Calculated properties

α-In2Se3 monolayer, at +1% biaxial strain, in a form that is polar, but stacked as AbBaC, on the polar form's lattice / r²SCAN+rVV10 (remark: not checked against measurements) / relative energy (polar phase set to zero) 5.86 meV per 5-atom cell